Computed values

With HSE06 (relaxed in HSE06), we obtain for the O-site F dopant in a-InGaZnO4 (at the position of a host O atom formerly bound to In (2.05 Å), In (2.06 Å) and In (2.12 Å)) (remark: a learned potential made the glass; not checked against measurements; one site in one model) a Fermi level, counted upwards from the conduction band minimum, at which the ion takes two electrons and parts into a neutral O vacancy and a distant ion (charge +1) of 0.37 eV. With DD-PBE0, we obtain for one Cl atom replacing one O atom in amorphous Ga-Zn oxide (Ga:Zn atomic ratio 1:5) (4-fold O site, pre-defect Zn–O distances 1.82/2.05/2.12/2.18 Å) (remark: a learned potential made the glass; not checked against measurements; one site in one model; includes a lasting rearrangement of the glass) a Fermi level, counted upwards from the conduction band minimum, at which the ion takes two electrons and parts into a neutral O vacancy and a distant ion (charge +1) of 0.01 eV.